Calculations on amorphous Si0.63Ca0.14Zn0.12Zr0.11O1.74 with r2SCAN (remark: a learned potential made the glass) yield a static dielectric constant of 7.01.
With r2SCAN, we obtain for amorphous Ga0.3As0.15Se0.55 (remark: a learned potential made the glass) a static dielectric constant of 11.4.
Calculations on amorphous Si93Al7 oxynitride with 35% N with r2SCAN (remark: a learned potential made the glass) yield a static dielectric constant of 5.51.
With r2SCAN, we obtain for amorphous As0.05Se0.51S0.44 (remark: a learned potential made the glass) a static dielectric constant of 6.34.
With r2SCAN, we obtain for amorphous Ta50Ti37Bi13 oxide (remark: a learned potential made the glass) a static dielectric constant of 22.7.
With r2SCAN, we obtain for amorphous Sb50As12S22Se16 (remark: a learned potential made the glass) a static dielectric constant of 31.5.
Calculations on amorphous aluminum silicon oxynitride (Si/(Al+Si) = 0.45, N/(N+O) = 0.3) with r2SCAN (remark: a learned potential made the glass) yield a static dielectric constant of 7.58.
With r2SCAN, we obtain for amorphous Ge0.43Se0.57 (remark: a learned potential made the glass) a static dielectric constant of 16.1.
Calculations on amorphous Si64Ca28Al8 oxide with r2SCAN (remark: a learned potential made the glass) yield a static dielectric constant of 6.84.
With r2SCAN, we obtain for amorphous Si0.55Zr0.25Ti0.2O2 (remark: a learned potential made the glass) a static dielectric constant of 9.20.
Calculations on amorphous silicon lanthanum boron oxynitride (La/(Si+La+B) = 0.31, B/(Si+La+B) = 0.17, N/(N+O) = 0.4) with r2SCAN (remark: a learned potential made the glass) yield a static dielectric constant of 12.6.
Calculations on amorphous silicon boron oxynitride (B/(Si+B) = 0.05, N/(N+O) = 0.35) with r2SCAN (remark: a learned potential made the glass) yield a static dielectric constant of 5.46.
With r2SCAN, we obtain for amorphous Si–B–C (5 at.% Si, 60 at.% B and 35 at.% C, ρ = 2.369 g/cm³) (remark: a learned potential made the glass) a static dielectric constant of 14.3.
Calculations on amorphous Si0.54La0.4Zr0.06O1.8 with r2SCAN (remark: a learned potential made the glass) yield a static dielectric constant of 13.0.
Calculations on amorphous Si0.5P0.3B0.2O2.05 with r2SCAN (remark: a learned potential made the glass) yield a static dielectric constant of 4.34.
Calculations on amorphous H50Si20C15N15 at 2.166 g/cm³ with r2SCAN (remark: a learned potential made the glass) yield a static dielectric constant of 5.68.
With r2SCAN, we obtain for amorphous Si–B–C (10 at.% Si, 35 at.% B and 55 at.% C, ρ = 2.907 g/cm³) (remark: a learned potential made the glass) a static dielectric constant of 13.0.
With r2SCAN, we obtain for amorphous Al0.73Si0.17Hf0.1O1.635 (remark: a learned potential made the glass) a static dielectric constant of 8.45.
With r2SCAN, we obtain for amorphous lanthanum zirconium oxynitride (Zr/(La+Zr) = 0.4, N/(N+O) = 0.1) (remark: a learned potential made the glass) a static dielectric constant of 25.7.
Calculations on amorphous Ga0.09Si0.36As0.06Se0.49 with r2SCAN (remark: a learned potential made the glass) yield a static dielectric constant of 8.79.
With r2SCAN, we obtain for amorphous Sn0.51Si0.29W0.2O2.2 (remark: a learned potential made the glass) a static dielectric constant of 9.86.
With r2SCAN, we obtain for amorphous Ge0.05Te0.45Se0.5 (remark: a learned potential made the glass) a static dielectric constant of 22.2.
Calculations on amorphous Ge25Se55Te20 with r2SCAN (remark: a learned potential made the glass) yield a static dielectric constant of 9.87.
With r2SCAN, we obtain for amorphous Ge0.31Te0.57Se0.12 (remark: a learned potential made the glass) a static dielectric constant of 21.9.